First-principles data

Crystal & Case & Theory & Remark & Result \\
\hline
amorphous SiO$_2$ surface with an OH density of 4.1 nm⁻² & HfCl4 adsorbed on a full inhibitor layer of butylphosphonic acid (bound by BuPO3H2 + OH* → PC4H10O3* + H2O; 3.4 per nm²), less one molecule per cell,, 1.45 nm² surface unit cell, gas-phase pressure of 10 Pa & transition-state theory on optB88-vdW//r²SCAN+rVV10 & not checked against measurements; one patch of a glass that a learned potential made; the slab has a lower form; with estimated vibrations & common logarithm of the fraction of sites occupied by the intact molecule at equilibrium at 250 °C, disregarding reactions 0.0 \\
NH$_2$/NH-terminated amorphous Si$_3$N$_4$ (4.3 NH$_2$/nm², 4.3 NH/nm²) & Ge2H6 adsorbed, 1.16 nm² surface unit cell, gas-phase pressure of 10 Pa & transition-state theory on ωB97M-V//r²SCAN+rVV10 & not checked against measurements; one patch of a glass that a learned potential made; the slab has a lower form & common logarithm of the fraction of sites occupied by the intact molecule at equilibrium at 250 °C, disregarding reactions -7.3 \\
bare W(110) & tetrakis(dimethylamido)hafnium adsorbed on a full inhibitor layer of HCOOH (bound by HCOOH → CHO2* + ½ H2; 7.4 per nm²), 1.48 nm² cell, gas at 10 Pa & transition-state theory on r²SCAN+rVV10 & not checked against measurements; with estimated vibrations & common logarithm of the fraction of sites occupied by the intact molecule at equilibrium at 250 °C, disregarding reactions -7.1 \\
clean TiN(100) & tricarbonyl(2,3-dimethylbutadiene)ruthenium adsorbed on a full inhibitor layer of trimethoxy(propyl)silane (bound by Si(nPr)(OMe)3 → SiC5H13O2* + CH3O*; 1.7 per nm²), less one molecule per cell,, 1.78 nm² surface unit cell, gas-phase pressure of 10 Pa & transition-state theory on rev-vdW-DF2//r²SCAN+rVV10 & not checked against measurements; with estimated vibrations & common logarithm of the fraction of sites occupied by the intact molecule at equilibrium at 250 °C, disregarding reactions -4.9 \\
clean (111) facet of Cu & tetrakis(tert-butoxo)hafnium adsorbed, 1.48 nm² surface unit cell, gas-phase pressure of 10 Pa & transition-state theory on optB88-vdW//r²SCAN+rVV10 & not checked against measurements & common logarithm of the fraction of sites occupied by the intact molecule at equilibrium at 250 °C, disregarding reactions -5.6 \\
clean (0001) facet of Ru & tetrakis(dimethylamido)titanium adsorbed on a full inhibitor layer of (dimethylamino)trimethylsilane (bound by SiMe3(NMe2) → SiC5H14N* + ½ H2; 1.9 per nm²), less one molecule per cell,, 1.57 nm² surface unit cell, gas-phase pressure of 10 Pa & transition-state theory on optB88-vdW//r²SCAN+rVV10 & not checked against measurements; with estimated vibrations & common logarithm of the fraction of sites occupied by the intact molecule at equilibrium at 250 °C, disregarding reactions -3.5 \\
amorphous Al$_2$O$_3$ surface with an OH density of 7.2 nm⁻² & MoO2Cl2 adsorbed on a full inhibitor layer of hexamethyldisilazane (bound by SiMe3(NHSiMe3) + H* → SiC3H9* + SiC3H11N; 2.7 per nm²), less one molecule per cell,, 1.11 nm² surface unit cell, gas-phase pressure of 10 Pa & transition-state theory on rev-vdW-DF2//r²SCAN+rVV10 & not checked against measurements; one patch of a glass that a learned potential made; the slab has a lower form; with estimated vibrations & common logarithm of the fraction of sites occupied by the intact molecule at equilibrium at 400 °C, disregarding reactions -6.5 \\
hydroxylated m-ZrO$_2$(-111) with 4.5 bridging OH/nm² & HfCl4 adsorbed on a full inhibitor layer of butylphosphonic acid (bound by BuPO3H2 + OH* → PC4H10O3* + H2O; 4.5 per nm²), 1.33 nm² surface unit cell, gas-phase pressure of 10 Pa & transition-state theory on ωB97M-V//r²SCAN+rVV10 & not checked against measurements; the reference layer relaxed to a lower form; with estimated vibrations & common logarithm of the fraction of sites occupied by the intact molecule at equilibrium at 250 °C, disregarding reactions 0.0 \\
amorphous HfO$_2$ surface with an OH density of 6.7 nm⁻² & bis(ethylcyclopentadienyl)ruthenium adsorbed on a full inhibitor layer of butylphosphonic acid (bound by BuPO3H2 + OH* → PC4H10O3* + H2O; 3.3 per nm²), less one molecule per cell,, 1.19 nm² surface unit cell, gas-phase pressure of 10 Pa & transition-state theory on r²SCAN+rVV10 & not checked against measurements; one patch of a glass that a learned potential made; with estimated vibrations & common logarithm of the fraction of sites occupied by the intact molecule at equilibrium at 250 °C, disregarding reactions -1.7 \\